Calculated properties

Crystal  Space group  Case  Theory  Result
BiScO3  R3c, No. 161  -  r²SCAN  D_calc 7.27 g cm⁻³; decomposition energy ΔE_d (compound minus competing phases) 27 meV/atom; cohesive energy per atom 5.51 eV/atom
CdRuO4  P2/c  -  r²SCAN  net magnetic moment μ 0.0 Bohr magnetons per atom
BaAg2F4  I41/a  (211) surface  r²SCAN  specific surface energy 0.4 J/m²
CuGeAsS  R3m, No. 160  -  HSE  atomic volume 20 Å³ per atom
Th6PtC4  C2/m  temperature: 300  r2SCAN+rVV10  four-phonon scattering fraction for heat-carrying modes at 300 K from the Boltzmann transport equation with r2SCAN 12.8 %; mean free path above which phonons carry half of the heat at 300 K (Boltzmann transport, r²SCAN) 4.8 nm; gain in phonon thermal conductivity at 300 K on removing isotope scattering (r2SCAN with a dispersion correction) 0.04 %
Ca4CdTl3  I4/mmm  -  the Boltzmann equation for a metal (r2SCAN, scaled by Ziman's formula, with PBEsol's spin-orbit correction)  r2SCAN Ziman electron-phonon resistivity at 77 K, SOC-corrected where applicable 8.10 uOhm cm
Ca2ScO3  Immm, No. 71  -  r²SCAN  D_calc 3.79 g cm⁻³; decomposition energy ΔE_d (compound minus competing phases) 92 meV/atom; cohesive energy per atom 5.92 eV/atom; density of states at the Fermi energy 0.28 per eV per atom
Sc2InS  R-3m, No. 166  -  isotropic Eliashberg theory in r2SCAN  isotropic Eliashberg T_c 0.0 K